With PET-OMat-S (machine-learned potential), we obtain for a gallium-for-germanium substitution (GaGe) (next to 1 Mo, 5 Si and 4 W) in monoclinic W<sub>2</sub>MoGe<sub>2</sub>Si<sub>4</sub> (space group Cm, #8) (1 in 6) a substitution energy E<sub>sub</sub> of -0.1 eV.